Computed values

According to PBEsol, Al4AsO3 [#139] has a formation energy per atom of -0.98 eV/atom.
At the N12 level, MgCu2GeTe2Se2 [Fmm2] shows a formation energy per atom of -0.30 eV/atom.